Simulation summary

When AlBN2 (P-4m2) is calculated with rev-vdW-DF2, the largest normal-mode wavenumber at the simulation cell's Brillouin-zone center is 936.0 cm⁻¹.

When tetragonal Rb2PdHgI6 (I4/mmm, #139) is calculated with DFT-PBE, the largest normal-mode wavenumber at the simulation cell's Brillouin-zone center is 191.3 cm⁻¹.